Computed values

bond scission of adsorbed SiH2OH that gives SiHOH* and H* on ruthenium (0001) / r²SCAN+rVV10//rev-vdW-DF2 (remark: not checked against measurements; a bond is so stretched that an adsorbate may be little more than its pieces) / ΔE of reaction with adsorbates at infinite separation: -0.34 eV